Computed values

Calculations on NaZn(OH)$_{3}$·3H$_{2}$O (P$\bar{1}$, No. 2) with r2SCAN+rVV10 shifted to the HSE06 gap yield a static refractive index n(0) of 1.50, a high-frequency dielectric constant ε$_{∞}$ of 2.26, a n(589 nm) of 1.52, a double refraction at long wavelengths of 0.028, a 589 nm birefringence of 0.029 and an Abbe number V$_{d}$ of 63. With r2SCAN+U shifted to the HSE06 gap, we obtain for Ba$_{3}$CrTa$_{2}$O$_{9}$ (C2/m, No. 12) a calculated absorption onset relative to the band gap of 1.10 eV, a direct optical absorption onset E$_{onset}$ at 10 μm⁻¹ of 3.77 eV, a coefficient of direct absorption for 589 nm light of 0.00 per μm and a theoretical maximum power conversion efficiency of a 0.5 μm thick solar cell from direct absorption of 3.1 %. Calculations on BaTiTe$_{3}$ (P6$_{3}$/mmc, No. 194) with r2SCAN+rVV10 (remark: elastically unstable) yield an elastic constant C$_{11}$ of 54.7 GPa, an elastic constant C$_{12}$ of 34.3 GPa, an elastic constant C$_{13}$ of 21.4 GPa, an elastic constant C$_{33}$ of 73.0 GPa and an elastic constant C$_{44}$ of -10.3 GPa. With r2SCAN, we obtain for Ta$_{2}$CoNi$_{6}$ (C2/m, No. 12) a calculated band gap with SOC of 0.00 eV. With r2SCAN, we obtain for AgBiOSe (Pca2$_{1}$, No. 29) a mean atoms-in-molecules (AIM) basin volume for Ag of 18.6 Å³, a mean atoms-in-molecules (AIM) basin volume for Bi of 19.3 Å³, a mean atoms-in-molecules (AIM) basin volume for O of 12.5 Å³ and a mean atoms-in-molecules (AIM) basin volume for Se of 26.4 Å³. Calculations on TaMo5 (P4/mmm) with r2SCAN yield a mean atoms-in-molecules (AIM) basin volume for Ta of 15.2 Å³ and a mean atoms-in-molecules (AIM) basin volume for Mo of 16.1 Å³. With HSE06, we obtain for AgAuS$_{4}$ (P2/c, No. 13) a calculated VBM–CBM gap of 1.03 eV. Calculations on Sr2Rh4InGe3 (P-4m2) with r2SCAN yield a real dielectric function ε$_{1}$(633 nm) of -5.4 and an absorptive part ε$_{2}$ of the complex permittivity for 633 nm light of 15.